clean (0001) surface of cobalt, band of the S-C stretch of CH2 bonded to C and S (one mode per cell) at the reacting site after the step EtSH → SEt* + H* (EtSH dissociates at a bond to H), cell area 0.8 nm²
functional: rev-vdW-DF2
remark: the product may have lower forms
average interatomic distance in the bonds that stretch: 1.860 Å

amorphous ternary oxide containing gallium and zinc in a mole ratio of 1 to 2, O atom (neighbours Ga at 1.86 Å (which has 4 O), Zn at 1.88 Å (4 O), Zn at 2.00 Å (4 O)), defect-free, melt-quenched sample 2, broadened by 1 eV, energy scale aligned to the experimental peak of ZnO
functional: LAK with a full core hole on r2SCAN geometries
remark: such values missed their lab check; a learned potential made the glass
oxygen K-edge XAS onset (0.25 Mb cross-section threshold): 532.00 eV
centroid energy of the O K-edge absorption spectrum between 528 and 548 eV: 538.52 eV
energy position of peak 1 of 2 in the O K-edge X-ray absorption near-edge structure: 536.0 eV
O K-edge XAS peak position (peak 2 of 2): 543.5 eV

subsurface interstitial F under the W(100) surface, 1.2 F atoms/nm², most stable site up to 2.15 Å deep
functional: rev-vdW-DF2
F height above the topmost atoms of the clean surface: -2.48 Å
closest fluorine–tungsten contact distance: 2.06 Å
Bader charge of the fluorine atom: -0.83 e

amorphous InGaZnO4 with 6.9 OH/nm², band of the Si-O stretch of OH bonded to Si (mixed with the bend of OH bonded to Ga and In; bend of OH bonded to two Zn; one mode per cell) at the reacting site after the step O-SiH3* + H2O → O-SiH2(OH)* + H2 (earlier: SiH3(NiPr2) binds at O-H and loses NiPr2 as HNiPr2), cell area 1.2 nm²
functional: rev-vdW-DF2
remark: one small patch, and a learned potential made the glass; the product may have lower forms
average interatomic distance in the bonds that stretch: 1.644 Å

α-cristobalite SiO2(101) at a single-silanol coverage of 4.9 groups/nm², etch step (*NH)Si(CH3)3 + H2O(g) → *NH2 + Si(CH3)3(OH)(g) (H2O breaking the last Si-N back bond), 1.63 nm² surface cell
functional: HSE06-D3(BJ)//r2SCAN+rVV10 with a CCSD(T) cluster correction
remark: not checked against measurements
adsorption energy of the pre-reaction complex (negative if exothermic): -0.64 eV
reaction energy ΔEr (free reactants → free products): 0.15 eV
reaction energy before product desorption (relative to isolated reactants): -0.52 eV

O monovacancy close to the am-Al2O3/beta-Ga2O3(-201) heterointerface, 1.0 Å into the amorphous Al2O3 from interface 2, total charge 0, reaction: the O vacancy + H2 → 2 H on its cations
functional: r2SCAN+rVV10
remark: one path at one site in one model; not checked against measurements
energy of the initial state with respect to the neutral site plus free H2: 0.29 eV
transition-state energy relative to the isolated neutral site and gas-phase H2: 1.20 eV
final-state energy relative to the isolated neutral site and gas-phase H2: -1.56 eV

ZrF3 adsorbed on Al-terminated D023-ZrAl3(110)
functional: detailed balance with unit sticking on RPBE//rev-vdW-DF2
remark: the same calculation in rev-vdW-DF2 missed its lab check on binding energies
log10 of the rate constant for desorption in s⁻¹ at 200 °C: -1.9
log10 of the rate constant for desorption in s⁻¹ at 300 °C: 1.5
log10 of the rate constant for desorption in s⁻¹ at 400 °C: 3.9

Ge_db (back-bonded to three O) near the interface of a nitrided GeO2 film on a Ge(001) substrate, 5.1 Å into the amorphous GeO2 from interface 1, total charge 0, reaction: Ge• + HCl → Ge-Cl + H
functional: r2SCAN+rVV10 + transition-state theory with a kT/h prefactor
remark: one path at one site in one model; the released atom ends up bonded, not free; not checked against measurements
log10(k_forward [s⁻¹]), ZPE included, at 125 °C: 4.0
log10(k_forward [s⁻¹]), ZPE included, at 400 °C: 7.9
log10 of the reverse-reaction rate per second with zero-point vibrational energy correction, 125 °C: 1.2
log10 of the reverse-reaction rate per second with zero-point vibrational energy correction, 400 °C: 6.2

elementary step RuCl2(CO)3* ⟶ RuCl2(CO)2* + CO* on RuAl(100) (Al termination) precovered with 1.9 CH3CH(CH2)CH3/nm², surface cell area 1.07 nm²
functional: harmonic transition-state theory on r2SCAN+rVV10//rev-vdW-DF2
remark: the same calculation in rev-vdW-DF2 missed its lab check on clean surfaces' barriers; may be too fast, as any rise to the separated fragments isn't counted
log10 of the reactive sticking coefficient at 300 °C, neglecting site blocking by the layer: 0.0

pristine NiAl(110), ordered monolayer of the phosphonic acid C6H7O3P (R-PO(OH)2 → RPO3* + H2, R = phenyl), packing density 3.46 molecules/nm², 2 per supercell
functional: rev-vdW-DF2
remark: this kind of calculation missed its lab check; such tilts were far too large; the molecules pull a cation off the surface, and may etch it
average tilt of the tails away from the perpendicular to the surface: 26.5 deg

gas-phase dissociative electron attachment e⁻ + TePhCl → TeCl⁻ + Ph
functional: CCSD(T)//ωB97X-D3(BJ)
remark: not checked against measurements
0 K thermochemical threshold energy: 0.40 eV

Ni2Si (dinickel silicide) (Pnma, orthorhombic), Mg diffusion via vacancies, at a Ni lattice site with a paired Ni vacancy, cell axes ordered b < a < c, rich limits bounded by the pure elements or by spontaneously forming vacancies, no competing compounds included
functional: r2SCAN
remark: this method missed its lab check; diffusion in real samples may be far faster
Ni-rich activation energy for diffusion via equilibrium vacancies: 2.44 eV
Si-rich activation energy for diffusion via equilibrium vacancies: 1.65 eV